crystal, system, theory, remark, result
low-cristobalite SiO2 (101) facet terminated by single silanols at 4.9/nm², "C atom (in C4H12NSi; bonded to 2 H, N and C; one of 2 alike) of the adsorbed product of the step O-H* + SiH2(NEt2)2 → O-SiH2(NEt2)* + HNEt2, coverage 0.61 per nm²", r²SCAN ΔSCF on r²SCAN+rVV10 geometries, not checked against measurements; the product may have lower forms, "C 1s BE shift vs. the C bonded to C, N and 2 H in bis(diethylamino)silane vapour 0.11 eV"
a-HfO2 (6.7 F/nm²), "C atom (bonded to 3 H and C) of intact adsorbed EtSH, coverage 0.84 per nm²", PBEsol ΔSCF on r²SCAN+rVV10 geometries, "not checked against measurements; one small patch, and a learned potential made the glass; the surface is metastable, as it has a lower form", C 1s core-electron binding energy shift (ΔCEBE) from C bonded to 3 H and C in an isolated EtSH molecule -0.33 eV